DFT results

Crystal & Method & Remark & Thermochemical reaction threshold ΔE(0 K) [eV] \\
\hline
the gas-phase ion-pair formation e⁻ + TiCl4(NH3) → TiCl3(NH3)⁺ + Cl⁻ + e⁻ & ωB97M-V//ωB97X-D3(BJ) & not checked against measurements & 7.01 \\
gas-phase dissociative electron attachment e⁻ + BMe2(OiPr) → BMe2 + OiPr⁻ & r2SCAN-D4//ωB97X-D3(BJ) & not checked against measurements & 3.87 \\
H atom elimination from ZrH$_2$F$_2$ upon gas-phase electron capture to leave the ZrHF$_2$⁻ anion & PBE0-D3(BJ)//ωB97X-D3(BJ) & not checked against measurements & 2.21 \\
H atom elimination from SiHFCl upon gas-phase electron capture to leave the SiFCl⁻ anion & ωB97M-V//ωB97X-D3(BJ) & not checked against measurements & 1.04 \\